Task: estimate the DFT (r2SCAN) result for Pu2O5 in C2/c, No. 15.
Answer: electron DOS mass mde 6.5 m₀, NC (300 K) 4.1e+20 per cm³, separation between the lowest conduction band and the next one of the same spin 0.02 eV, absolute energy difference between the majority- and minority-spin conduction band edges 1.03 eV, effective mass of holes 1.6 m₀ and hole DOS mass mdh 1.1 m₀